Computed values

Ag2 Nb1 O6 Ta1 (R3, No. 146), +3% equibiaxial strain in (0001), other strain components zero by GGA-PBEsol → energy relative to the unstrained cell 22.00 meV/atom, mean in-plane stress, positive in tension 9.070 GPa
Cu (Fm-3m), +1.6% uniaxial strain along [111] by EAM (force field) → energy relative to the unstrained cell 1.789 meV/atom, uniaxial stress, positive in tension 3.025 GPa